Simulation summary

Task: estimate the HISS result for a Si dangling bond backed by two O and one Si near the SiO₂/Si(111) interface (1.4 Å into the amorphous SiO2 from interface 1, total charge +1, reaction: Si-H + H in a bond of the channel → bare Si + H2) (remark: one path at one site in one model; the reactants have a lower arrangement; the same calculation in HSE06 missed its lab check).
Answer: forward reaction barrier 1.47 eV and reaction energy, ΔE 0.24 eV

Q: What does RPBE give for a normal Si-O bond in the near-interface region of the Al₂O₃/4H-SiC(0001) stack (0.0 Å into the amorphous Al2O3 from interface 1, the Si face, (0001), of 4H-SiC against Al2O3, total charge 0, reaction: Si-O + H2 → Si-H + H-O) (remark: one path at one site in one model; not checked against measurements)?
A: The forward reaction barrier is 2.20 eV, the Ea,rev is 0.97 eV and the reaction energy, ΔE is 1.23 eV.